First-principles data

InNi₂O₆Sn in #146 by r2SCAN+U → electrons per atom (filled shells, Ni 3d) 8.1, band centre from the Fermi level (filled shells, Ni 3d) -3.29 eV, electrons per atom (filled shells, In 5s) 0.5, band centre from the Fermi level (filled shells, In 5s) -5.56 eV, electrons per atom (filled shells, In 5p) 0.7, band centre from the Fermi level (filled shells, In 5p) -4.20 eV
Bi₂Cs₂InLi in #72 by r2SCAN+rVV10 → nearest neighbours (In–Bi) 2.99 Å, nearest neighbours (Li–Bi) 3.06 Å, nearest neighbours (Cs–Bi) 3.85 Å
Ag3GeTe4 in I-42m by r2SCAN+rVV10 → absorption of a small sphere in water (400 to 700 nm) 11 μm²/μm³, absorption of a small sphere in water (700 to 1350 nm) 11 μm²/μm³
FePt₈ in #139 by DFT (r2SCAN) → sizes of spin moments (with spin-orbit coupling, Fe) 3.55 μB, sizes of spin moments (with spin-orbit coupling, Pt) 0.23 μB, net spin moment (with spin-orbit coupling) 5.24 μB per formula unit